Computed values

Within r2SCAN+rVV10 shifted to the HSE06 gap, the cesium lead tin chloride Cs3Pb2SnCl9 (P-3m1, trigonal) is found to have a zero-frequency electronic refractive index of 2.01, a high-frequency dielectric constant ε_∞ of 4.03, a n(589 nm) of 2.29, a static electronic birefringence of 0.001, a birefringence at 589 nm of 0.002 and a threshold energy for direct absorption of 1 per micrometer of 2.11 eV.